Simulation summary

With r²SCAN, we obtain for Ag2CdSnS4 (Ama2) a volume of 24.6 Å³ per atom.

Calculations on SrCuSeF (P4/nmm, #129) with r²SCAN yield a mean electron mass of 0.28 electron masses.

Calculations on CsNaZnS$_2$ (C2/c, #15) with HSE yield a mean electron mass of 0.27 electron masses.

With HSE06+D3(BJ), we obtain for C$_8$H$_6$N$_2$O$_2$Se$_4$ (P$\bar{1}$, #2) (P = 1.5 GPa) (remark: doubtful) a mean electron mass of 0.56 electron masses.

Calculations on SnC (P6$_3$mc, #186) (uniaxial ε_[11$\bar{2}$0] = +1.6%, ε$_⊥$ = 0) with HSE06@PBE yield a computed band gap of 1.45 eV.

Calculations on NbTa$_2$W$_8$ (C2/m, #12) with HSE yield a density of states within about 0.4 eV of the Fermi level of 0.350 states/eV per atom.

Calculations on ZrGa$_3$ (I4/mmm, #139) with HSE yield a density of states within about 0.2 eV of the Fermi level of 0.228 states/eV per atom and a mean Fermi velocity of 9.122 10⁵ m/s.

With MACE-MPA-0 (machine-learned potential), we obtain for Ti3Ru2Mg3 (P-62m) a shear modulus (Hill average) of 43.62 GPa, a Young's modulus (Hill average) of 113.7 GPa, an elastic constant C11 of 156.1 GPa, an elastic constant C12 of 72.48 GPa, an elastic constant C13 of 56.56 GPa and an elastic constant C33 of 184.8 GPa.

With HSE, we obtain for Pb$_2$MgSe$_3$ (Immm, #71) ((001)-plane biaxial strain: +3%) a volume of 27.6 Å³ per atom.

Calculations on LaCrRh6 (P4/mmm) with MS0 yield a volume of 15.0 Å³ per atom.

Calculations on MoAu5 (P-62m) (+2% biaxial strain in the (0001) plane, other dimensions held) with GGA-PBEsol yield a density of states within about 0.2 eV of the Fermi level of 0.568 states/eV per atom, a spin polarisation near the Fermi level of 16.01 %, a largest spin moment on one atom of 0.706 μB, an energy relative to the unstrained cell of 17.67 meV/atom and a mean in-plane stress, positive in tension of 7.862 GPa.

With r²SCAN, we obtain for Mn$_6$S$_4$SeTe (Cm, #8) (remark: not the ground state) a density of 3.753 g/cm³, a mean distance to the nearest neighbour of 2.474 Å, a lattice constant a of 21.33 Å, a lattice constant b of 4.110 Å, a lattice constant c of 7.105 Å and a β of the conventional cell of 109.3 °.

Calculations on Au$_2$Cu (Cmcm, #63) with GGA-PBEsol yield a computed band gap of 0.00 eV.

Calculations on CrMo3C2N2 (P3m1) with MACE-MPA-0 (machine-learned potential) yield an energy of formation of -0.20 eV per atom.

With r²SCAN, we obtain for Sc$_6$Al$_2$O (Fm$\bar{3}$m, #225) a density of states within about 0.2 eV of the Fermi level of 1.022 states/eV per atom, a shear modulus (Hill average) of 50.56 GPa, a Young's modulus (Hill average) of 126.3 GPa, an elastic constant C11 of 127.9 GPa, an elastic constant C12 of 61.81 GPa and an elastic constant C44 of 67.25 GPa.

Calculations on RuCoPtAl (F$\bar{4}$3m, #216) with SOGGA yield a net moment of 0.40 μB per atom.